LAK on r2SCAN geometries predicts that an O atom (bonded to 1 In and 3 Zn; 3.09 Å from the defect) at an O vacancy holding two H (charge 0; as two H on metals; the missing O was bonded to 3 Zn; nearest metals Zn at 1.6 Å, Zn at 2.1 Å, Zn at 2.3 Å, Zn at 3.1 Å and In at 3.7 Å) in amorphous InGaZnO₄ quenched at 270 K/ps (remark: such values missed their lab check; a learned potential made the glass) has a quadrupole coupling C_Q of ¹⁷O of -1.15 MHz.